{"compound": "ScY₅Sb₆", "space_group": "C2/m, no. 12", "system": "Ge substituting for Sb (site 2 of 2), 1 in 18", "method": "r²SCAN", "lattice parameter along the a axis [Å]": 7.522, "b [Å]": 13.03, "lattice constant c [Å]": 7.520, "average bond length at the dopant site (6 nearest neighbors) [Å]": 2.948, "atomic volume change ΔΩ/Ω_0 [%]": -0.818}
{"compound": "CdHg3Se3Te", "space_group": "R3m", "system": "Bi substituting for Hg, 1 in 12", "method": "r²SCAN", "lattice parameter along the a axis [Å]": 8.918, "lattice constant c [Å]": 10.98, "average bond length at the dopant site (4 nearest neighbors) [Å]": 2.891, "atomic volume change ΔΩ/Ω_0 [%]": 1.910}
{"compound": "SC16 GaAs", "space_group": "Pa-3", "system": "W substituting for Ga, 1 in 16", "method": "r²SCAN", "lattice parameter along the a axis [Å]": 6.962, "average bond length at the dopant site (4 nearest neighbors) [Å]": 2.508, "atomic volume change ΔΩ/Ω_0 [%]": -0.119}
{"compound": "GST124 (GeSb₂Te₄)", "space_group": "R3m, no. 160", "system": "vanadium substituting for Sb (site 2 of 2), 1 in 8", "method": "r2SCAN+rVV10", "lattice parameter along the a axis [Å]": 4.193, "lattice constant c [Å]": 42.48, "average bond length at the dopant site (6 nearest neighbors) [Å]": 2.857, "atomic volume change ΔΩ/Ω_0 [%]": -2.291}
{"compound": "Zr3TiSe8", "space_group": "R-3m", "method": "r2SCAN+D3(BJ)", "lattice parameter along the a axis [Å]": 7.466, "lattice constant c [Å]": 18.91}
{"compound": "Al₉FeMg₃Si₅", "space_group": "P-62m, no. 189", "system": "Cu substituting for Al (3-fold site), 1 in 18", "method": "r²SCAN", "lattice parameter along the a axis [Å]": 6.575, "lattice constant c [Å]": 7.845, "average bond length at the dopant site (3 nearest neighbors) [Å]": 2.513, "atomic volume change ΔΩ/Ω_0 [%]": -0.116}
{"compound": "ordered Cd₀.₇₅Hg₀.₂₅S", "space_group": "Pm, no. 6", "system": "Mn substituting for Cd (site 2 of 3), 1 in 12", "method": "r²SCAN", "lattice parameter along the a axis [Å]": 6.768, "b [Å]": 4.160, "lattice constant c [Å]": 7.195, "average bond length at the dopant site (4 nearest neighbors) [Å]": 2.430, "atomic volume change ΔΩ/Ω_0 [%]": -0.935}
{"compound": "Ga3Al2BAs6", "space_group": "P1", "system": "Cd substituting for Al (site 1 of 2), 1 in 4", "method": "r²SCAN", "lattice parameter along the a axis [Å]": 3.903, "b [Å]": 6.799, "lattice constant c [Å]": 10.46, "average bond length at the dopant site (4 nearest neighbors) [Å]": 2.578, "atomic volume change ΔΩ/Ω_0 [%]": 1.386}
{"compound": "GaCu₄P₁₀", "space_group": "R3m, no. 160", "system": "Li substituting for Cu (6-fold site), 1 in 8", "method": "r²SCAN", "lattice parameter along the a axis [Å]": 7.104, "lattice constant c [Å]": 17.61, "average bond length at the dopant site (6 nearest neighbors) [Å]": 2.644, "atomic volume change ΔΩ/Ω_0 [%]": 1.654}
{"compound": "8H-silicon carbide", "system": "Sn substituting for Si (site 4 of 4), 3.12% Sn", "method": "HSE06", "lattice parameter along the a axis [Å]": 3.089, "lattice constant c [Å]": 20.20, "average bond length at the dopant site (4 nearest neighbors) [Å]": 2.067, "atomic volume change ΔΩ/Ω_0 [%]": 1.489}
{"compound": "SnHgCu₂S₂Te₂", "space_group": "C2, no. 5", "system": "Zn substituting for Cu, 1 in 8", "method": "r²SCAN", "lattice parameter along the a axis [Å]": 13.11, "b [Å]": 5.927, "lattice constant c [Å]": 5.954, "average bond length at the dopant site (2 nearest neighbors) [Å]": 2.354, "atomic volume change ΔΩ/Ω_0 [%]": 1.596}
{"compound": "Mo₂WGe₄Si₂", "space_group": "Fmm2, no. 42", "system": "C substituting for Ge (next to 4 Ge, 2 Mo, 1 Si and 3 W), 25% C", "method": "r²SCAN", "lattice parameter along the a axis [Å]": 4.435, "b [Å]": 8.359, "lattice constant c [Å]": 13.54, "average bond length at the dopant site (10 nearest neighbors) [Å]": 2.693, "atomic volume change ΔΩ/Ω_0 [%]": -3.817}
{"compound": "V2Cl3Br3", "space_group": "P-62m", "system": "Cd substituting for V, 1 in 6", "method": "r2SCAN+D3(BJ)", "lattice parameter along the a axis [Å]": 6.334, "lattice constant c [Å]": 6.149, "average bond length at the dopant site (6 nearest neighbors) [Å]": 2.683, "atomic volume change ΔΩ/Ω_0 [%]": 3.687}
{"compound": "SbSnPS₆", "space_group": "R3, no. 146", "method": "r²SCAN", "lattice parameter along the a axis [Å]": 6.286, "lattice constant c [Å]": 17.21}
{"compound": "Sc2AgZn", "space_group": "P4/mmm", "system": "Ti substituting for Sc, 1 in 16", "method": "r²SCAN", "lattice parameter along the a axis [Å]": 3.365, "lattice constant c [Å]": 6.711, "average bond length at the dopant site (14 nearest neighbors) [Å]": 3.084, "atomic volume change ΔΩ/Ω_0 [%]": -0.815}
{"compound": "Ru₂TiGe", "system": "(110)-cut slab, about 8 Å thick", "method": "PBEsol", "lattice parameter along the a axis [Å]": 4.252, "b [Å]": 6.013, "mean NN distance [Å]": 2.538, "vertical height h between the lowest and highest atoms [Å]": 6.587}
{"compound": "SnAu₃Ba₂Sb₄", "space_group": "C222, no. 21", "method": "r²SCAN", "lattice parameter along the a axis [Å]": 7.253, "b [Å]": 7.305, "lattice constant c [Å]": 10.71}
{"compound": "rubidium calcium hydride (RbCaH₃)", "space_group": "Pm-3m, no. 221", "system": "Y substituting for Ca, 7.14% Y", "method": "r²SCAN", "lattice parameter along the a axis [Å]": 4.510, "average bond length at the dopant site (6 nearest neighbors) [Å]": 2.185, "atomic volume change ΔΩ/Ω_0 [%]": -0.315}
{"compound": "Hg₂MgTe₃", "space_group": "Cm, no. 8", "method": "r²SCAN", "lattice parameter along the a axis [Å]": 7.991, "b [Å]": 13.83, "lattice constant c [Å]": 7.585}
{"compound": "Bi₃Ca₅O₁₂", "space_group": "P-62m, no. 189", "method": "r²SCAN", "lattice parameter along the a axis [Å]": 9.693, "lattice constant c [Å]": 3.401}
{"compound": "NbHf₃C₄", "space_group": "Cmmm, no. 65", "method": "r²SCAN", "lattice parameter along the a axis [Å]": 6.505, "b [Å]": 9.182, "lattice constant c [Å]": 3.249}
{"compound": "SrYAu2Zn2", "space_group": "P-3m1", "method": "r²SCAN", "lattice parameter along the a axis [Å]": 4.539, "lattice constant c [Å]": 7.701, "mass density [g/cm³]": 8.475, "mean NN distance [Å]": 2.831, "minimum nearest-neighbour distance [Å]": 2.621}
{"compound": "Pt₃VSe₅Te₃", "space_group": "P3m1, no. 156", "system": "In substituting for Pt (site 3 of 3), 1 in 9", "method": "r2SCAN+D3(BJ)", "lattice parameter along the a axis [Å]": 3.822, "lattice constant c [Å]": 21.67, "average bond length at the dopant site (6 nearest neighbors) [Å]": 2.799, "atomic volume change ΔΩ/Ω_0 [%]": 2.579}
{"compound": "BiInCs₂I₆", "space_group": "R-3, no. 148", "system": "Pb substituting for Bi, 1 in 4", "method": "r²SCAN", "lattice parameter along the a axis [Å]": 8.883, "lattice constant c [Å]": 21.47, "average bond length at the dopant site (6 nearest neighbors) [Å]": 3.149, "atomic volume change ΔΩ/Ω_0 [%]": -1.866}
{"compound": "Ca₃N", "space_group": "P6₃/mcm, no. 193", "system": "O substituting for N, 1 in 6", "method": "r²SCAN", "lattice parameter along the a axis [Å]": 6.573, "lattice constant c [Å]": 6.236, "average bond length at the dopant site (6 nearest neighbors) [Å]": 2.426, "atomic volume change ΔΩ/Ω_0 [%]": -1.213}
{"compound": "Ge₈S₃SeTe₄", "space_group": "P1, no. 1", "system": "B substituting for Ge (site 2 of 8), 1 in 16", "method": "PBEsol", "lattice parameter along the a axis [Å]": 3.956, "b [Å]": 8.995, "lattice constant c [Å]": 11.04, "average bond length at the dopant site (6 nearest neighbors) [Å]": 2.898, "atomic volume change ΔΩ/Ω_0 [%]": -1.254}
{"compound": "Hf3N", "space_group": "P6322", "method": "r²SCAN", "lattice parameter along the a axis [Å]": 5.550, "lattice constant c [Å]": 5.174, "mass density [g/cm³]": 13.22, "mean NN distance [Å]": 2.228, "mean N–neighbor distance (6 nearest neighbors) [Å]": 2.228}
{"compound": "CuPd₇P₂", "space_group": "Fmmm, no. 69", "system": "Fe substituting for Pd (12-fold site), 1 in 21", "method": "r²SCAN", "lattice parameter along the a axis [Å]": 5.554, "b [Å]": 5.560, "lattice constant c [Å]": 19.07, "average bond length at the dopant site (12 nearest neighbors) [Å]": 2.740, "atomic volume change ΔΩ/Ω_0 [%]": -0.329}
{"compound": "yttrium fluoroselenide (YSeF)", "space_group": "P6₃/mmc, no. 194", "system": "Te substituting for Se, 1 in 18", "method": "r²SCAN", "lattice parameter along the a axis [Å]": 3.985, "lattice constant c [Å]": 8.057, "average bond length at the dopant site (12 nearest neighbors) [Å]": 3.113, "atomic volume change ΔΩ/Ω_0 [%]": 0.946}
{"compound": "nickel aluminate (NiAl₂O₄)", "space_group": "I4₁/amd, no. 141", "system": "Rh substituting for Al, 1 in 8", "method": "PBEsol", "lattice parameter along the a axis [Å]": 5.736, "lattice constant c [Å]": 8.106, "average bond length at the dopant site (6 nearest neighbors) [Å]": 2.038, "atomic volume change ΔΩ/Ω_0 [%]": 1.481}
{"compound": "RuMnScSi₂", "space_group": "I-4m2, no. 119", "method": "r²SCAN", "lattice parameter along the a axis [Å]": 3.879, "lattice constant c [Å]": 10.18, "mass density [g/cm³]": 5.574, "mean NN distance [Å]": 2.485, "mean Sc–neighbor distance (16 nearest neighbors) [Å]": 3.091}
{"compound": "Al₄Pd₂LaSi", "space_group": "P4/nmm, no. 129", "method": "r²SCAN", "lattice parameter along the a axis [Å]": 5.978, "lattice constant c [Å]": 8.286}